Simulation summary

rhombohedral PdVO<sub>2</sub> in No. 166 was studied in r2SCAN meta-GGA, where its largest local moment equals 1.32 μB, its saturation magnetization equals 0.00 T, its modulus of the electron spin polarization P(E<sub>F</sub>) equals 0.00 % and its E(lowest non-FM order) − E(FM) equals -46 meV per magnetic atom.